[PBEsol] OH-terminated amorphous SiO2 (4.1 OH nm⁻²), band of the twist of CH2 bonded to C and N (mixed with the wag of CH2 bonded to C and N; one mode per cell) at the reacting site after the step O-H* + (O)2Hf(NEtMe)2* → (O)3Hf(NEtMe)* + HNEtMe (earlier: Hf(NEtMe)4 binds at O-H and loses NEtMe as HNEtMe, then the grafted group loses NEtMe as HNEtMe to another O-H), cell area 1.5 nm² (remark: not checked against measurements; one small patch, and a learned potential made the glass; the product may have lower forms; rough, from few k-points): infrared intensity (per cell, summed over both in-plane directions) = 10 km/mol